| crystal | system | theory | calculated band gap with spin-orbit coupling, negative for an overlap [eV] |
|---|---|---|---|
| MgAgAs-type PtTiGe | temperature: 300, doping: 20 | r2SCAN's bands with HSE06's correction to the gap (with spin-orbit coupling) | 1.47 |